HSE12 predicts that the (001) surface of CoI2O6 [P21] (9.3 Å film) has a magnetization M of 0.33 μB per atom. r2SCAN meta-GGA gives the (11$\bar{2}$0) Cl$_{2}$IK$_{3}$ surface [P$\bar{3}$m1, #164] (11.4 Å film) a surface energy γ of 0.24 J/m2. DFT-LDA predicts that a sheet of Se$_{4}$Sn$_{3}$ [R$\bar{3}$m, #166] (2 layers) (remark: doubtful) has an electronic DOS in a window of about ±0.2 eV centered on the Fermi energy of 0.484 states/eV per atom. MS1 predicts that PbSnSSe [R3m] (remark: doubtful: the gap is so narrow that the bands may be inverted) has a hole effective mass (harmonic mean over directions) of 0.171 m0. rMS-RPBEl gives CoNiCu3Al5 [P4mm] an electronic DOS in a window of about ±0.4 eV centered on the Fermi energy of 0.217 states/eV per atom, a near-E$_{F}$ spin polarization of 8.20 % and a maximum local spin moment of 0.760 μB. HSE06 hybrid DFT gives the (100) surface of Zr2Ge [I4/mmm] (5.8 Å film) an electronic DOS in a window of about ±0.2 eV centered on the Fermi energy of 0.780 states/eV per atom. DFT-LDA predicts that Ag3Cl4F2 [Imm2] has an electronic DOS in a window of about ±0.4 eV centered on the Fermi energy of 0.643 states/eV per atom. HSE06 hybrid DFT predicts that the (100) Au$_{2}$Pd$_{6}$Pt surface [C2/m, #12] (16.7 Å film) has an electronic DOS in a window of about ±0.2 eV centered on the Fermi energy of 0.887 states/eV per atom.